In on Hf's site next to Sn on Hf's site in monoclinic HfO2 [P21/c] (charge 0, spin 1/2, about C1 symmetry, nucleus: In with 7 O at 2.10 to 2.38 Å, part of the defect, 2.22 Å from the atom with the most spin) was studied in DFT-HSE06 (remark: a lower, rearranged state exists), where its ¹¹⁵In nuclear quadrupole coupling constant equals 120 MHz, its asymmetry parameter of the electric-field-gradient (EFG) tensor equals 0.15, its spin density integrated over the atom's Voronoi cell equals -0.004 electrons, its l = 0 projected spin population in the atom's PAW sphere equals -0.003 electrons and its Np↑ − Np↓ in the atom's PAW sphere equals -0.005 electrons.
Within r2SCAN ΔSCF on r2SCAN+rVV10 geometries, a Sn atom (in C3H10NOSn; bonded to O, C and N, and to 2 O of the surface) of the adsorbed product of the step O-SnMe(NMe2)2* + H2O → O-SnMe(NMe2)(OH)* + HNMe2 (earlier: SnMe(NMe2)3 binds at O-H and loses NMe2 as HNMe2) on a-InGaZnO4 (6.9 OH/nm²) (adsorbed at an areal density of 0.86/nm²) (remark: not checked against measurements; one small patch, and a learned potential made the glass; the surface is metastable, as it has a lower form; the product may have lower forms) is found to have a core-level Sn 3d5/2 binding-energy shift (relative to Sn bonded to 3 N and C in gaseous SnMe(NMe2)3) of 0.16 eV, an initial-state part of the Sn 3d5/2 shift (relative to Sn bonded to 3 N and C in gaseous SnMe(NMe2)3) of 0.99 eV and a final-state (screening) part of the Sn 3d5/2 shift (relative to Sn bonded to 3 N and C in gaseous SnMe(NMe2)3) of -0.83 eV.
Within DFT-r2SCAN, an O atom (bonded to 2 Ga and 1 Zn; 3.56 Å from the defect) at an O vacancy (charge +2; the missing O was bonded to 1 Ga and 3 Zn; nearest metals Ga at 2.0 Å, Zn at 2.1 Å, Zn at 2.7 Å, Zn at 2.8 Å and Ga at 3.4 Å) in amorphous indium gallium zinc oxide with an atomic ratio of In:Ga:Zn = 1:3:6 (remark: such values missed their lab check; a learned potential made the glass) is found to have a nuclear quadrupole coupling constant C_Q of ¹⁷O of 4.27 MHz and an EFG tensor asymmetry of 0.76.
Within LAK on r2SCAN geometries, a Ga atom (bonded to 4 O; 2.79 Å from the defect) at interstitial H (charge +1; as a hydroxyl; nearest metals Ga at 2.2 Å, Ga at 2.5 Å, In at 2.6 Å, Ga at 2.8 Å and Ga at 3.0 Å) in amorphous ternary oxide containing indium and gallium in a mole ratio of 1 to 5 (remark: such values missed their lab check; a learned potential made the glass; the sign means little, as η is near 1) is found to have a ⁷¹Ga NMR quadrupolar coupling parameter C_Q of 12.8 MHz.